{"formula": "In3GaAsP3", "sg": "R3m", "xc": "DFT-r2SCAN", "lowest optical phonon frequency at Γ (imaginary shown as negative) [cm^-1]": 40.94, "κl,avg (300 K) [W/m·K]": 21.22, "lattice thermal conductivity κ⊥ (normal to c) at 300 K [W/m·K]": 23.07, "directionally averaged lattice thermal conductivity at 300 K without isotope scattering [W/m·K]": 21.35}